Simulation summary

At the TASK level, amorphous oxide of indium, gallium and zinc, metal atomic ratio 2:1:3 (remark: a learned potential made the glass; not checked against measurements) shows a mean electron effective mass of 0.269 m_e.

At the HSE06 level, amorphous In_5Hf_1O_x (remark: a learned potential made the glass; not checked against measurements) shows a mean electron effective mass of 0.264 m_e.

According to TASK, amorphous In_1Zn_3O_x (remark: a learned potential made the glass; not checked against measurements) has a mean electron effective mass of 0.255 m_e.

At the HSE06 level, amorphous Sn_2Zn_1O_x (remark: a learned potential made the glass; not checked against measurements) shows a mean electron effective mass of 0.243 m_e.

At the HSE06 level, amorphous oxide of indium, gallium and zinc, metal atomic ratio 3:2:1 (remark: a learned potential made the glass; not checked against measurements) shows a mean electron effective mass of 0.247 m_e.

According to TASK, amorphous oxide of indium, gallium and zinc, metal atomic ratio 1:3:2 (remark: a learned potential made the glass; not checked against measurements) has a mean electron effective mass of 0.315 m_e.

According to r²SCAN, amorphous In_5Si_1O_x (remark: a learned potential made the glass; not checked against measurements) has a mean electron effective mass of 0.248 m_e, an electronic dielectric constant of 4.03 and a density of 6.14 g/cm³.

According to TASK, amorphous Sn_1Zn_2O_x (remark: a learned potential made the glass; not checked against measurements) has a mean electron effective mass of 0.283 m_e.